Computed values

Q: What does DFT-HSE06 give for calcium monoaluminate (CaAl$_{2}$O$_{4}$) (space group P2$_{1}$/m)?
A: The calculated direct band gap is 6.97 eV.

Task: estimate the Boltzmann equation in the hybrid HSE06 result for ordered In$_{0.75}$Ga$_{0.25}$P (space group I$\bar{4}$2m) (temperature: 300).
Answer: directionally averaged HSE06 κ$_{L}$ at room temperature 46.04 W/(m·K), LTC in the most thermally resistive direction at room temperature from the phonon Boltzmann equation at the HSE06 level 44.88 W/(m·K), anisotropy factor κ$_{lat}$(max)/κ$_{lat}$(min) at room temperature from the BTE with the HSE06 hybrid functional 1.04, average frequency-normalised phonon broadening at room temperature at the HSE06 level 0.2 % and relative coherence contribution to the lattice thermal conductivity at room temperature (BTE, HSE06) 0.00 %

Q: What does DFT-r2SCAN give for Li3Ni4Cu (space group Pmna)?
A: The shear modulus is 50 GPa and the E is 130 GPa.

Task: estimate the vdW-DF-cx result for anticotunnite disodium sulfide.
Answer: calculated band gap E$_{g}$ 2.25 eV

Task: estimate the r2SCAN+rVV10 result for zinc diazide (Zn(N$_{3}$)$_{2}$) (space group P2$_{1}$/c).
Answer: E$_{form}$ 0.35 eV/atom
As measured, Zn(N3)2 (phase not stated) has a formation enthalpy of 50.8 kcal/mol.

Q: What does r2SCAN+rVV10 give for Mg$_{3}$MnSe$_{4}$ (space group P$\bar{4}$3m)?
A: The highest longitudinal piezoelectric charge constant is 5.2 pC/N, the maximum longitudinal piezoelectric stress coefficient is 0.25 C/m², the maximum effective transverse piezoelectric coefficient e$_{31}$,f is 0.23 C/m², the hydrostatic piezoelectric coefficient d$_{h}$ is 0.0 pC/N and the maximum shear piezoelectric coefficient is 9.1 pC/N.

Task: estimate the Boltzmann equation in the hybrid HSE06 result for SrCa2O3 (space group P-3m1).
Answer: relative coherence contribution to the lattice thermal conductivity at room temperature (BTE, HSE06) 3.05 %, anisotropy factor κ$_{lat}$(max)/κ$_{lat}$(min) at room temperature from the BTE with the HSE06 hybrid functional 1.17, LTC in the most thermally resistive direction at room temperature from the phonon Boltzmann equation at the HSE06 level 7.78 W/(m·K), average phonon broadening relative to mode frequency at room temperature from the BTE with the HSE06 hybrid functional 2.19 % and directionally averaged HSE06 κ$_{L}$ at room temperature 8.7 W/(m·K)

Q: What does DFT-r2SCAN give for BT2 (BaTi$_{2}$O$_{5}$) (space group C2)?
A: The crystal density is 5.09 g/cm3, the energy relative to the most stable decomposition products is 5 meV per atom and the atomization energy per atom is 6.59 eV/atom.
Measurements on it find a density of 5.2 g/cm³ (monoclinic, single crystal).

Q: What does DD-r2SCANH with spin-orbit coupling give for CdBeSe2 (space group Pna21)?
A: The E$_{g}$^dir − E$_{g}$ (DD-r2SCANH) is 0.00 eV.

Task: estimate the r2SCAN+rVV10 result for the (100) surface of K2MgZrMo4O16 (space group C2/m).
Answer: γ$_{surf}$ 0.28 J m⁻²

Q: What does r2SCAN+rVV10 give for Y$_{3}$NiSn$_{2}$ (013) (space group Pnma)?
A: The γ$_{surf}$ is 1.19 J m⁻².

Q: What does Eliashberg theory (on r2SCAN's linear response, with PBEsol's spin-orbit correction) give for SrLaIr (space group Pnma) (spin-orbit: if heavy)?
A: The isotropic Eliashberg T$_{c}$ (r2SCAN, SOC-corrected where applicable) is 0.0 K, the T$_{c}$ (anisotropic Eliashberg, r2SCAN, any SOC correction included) is 0.0 K, the electron-phonon coupling parameter λ$_{el}$-ph is 0.368, the electron-phonon-coupling-weighted log-average phonon energy is 7.0 meV, the Sommerfeld constant from r2SCAN with any spin-orbit coupling correction included is 4.40 mJ/(mol K²) and the product λ⟨ω²⟩ of EPC constant and mean square phonon frequency in r2SCAN, with any SOC correction is 30 meV².

Q: What does DFT-r2SCAN give for tetragonal iron hemiboride (101)?
A: The work function is 4.13 eV.
As measured, Fe2B (I4/mcm) has a work function of 3.3 eV.

Task: estimate the DFT-r2SCAN result for BaPb$_{6}$Sn$_{2}$ (space group Immm).
Answer: crystal density 9.16 g/cm3, energy relative to the most stable decomposition products 113 meV per atom, atomization energy per atom 2.95 eV/atom and DOS at the Fermi level 0.60 per eV per atom

Q: What does r2SCAN, of the electrons alone, at long wavelengths give for Sr$_{6}$YAl(BO$_{3}$)$_{6}$ (space group R$\bar{3}$)?
A: The n$_{max}$ − n$_{min}$ is 0.015 and the refractive index is 1.736.

Task: estimate the DFT-r2SCAN result for Zr$_{5}$Sn$_{3}$P (space group P6$_{3}$/mcm).
Answer: mean atomic volume 21.2 Å³/atom